Simulation summary

According to r2SCAN meta-GGA, Ti4KS8 [R-3m, no. 166] (remark: the magnetic order is undecided) has a largest local moment of 0.14 μ_B, a μ0M of 0.02 T and a Fermi-level spin polarization magnitude of 11 %. According to r2SCAN meta-GGA, the (001) NiLa3 surface [Pnma, no. 62] has a surface formation energy of 0.82 J m⁻². According to r2SCAN meta-GGA, U2O5 [Pbam] has a bulk modulus K of 166 GPa. According to HSE06 hybrid DFT, Bi2OSe2 [P4/nmm, no. 129] has a calculated E_gap of 1.11 eV.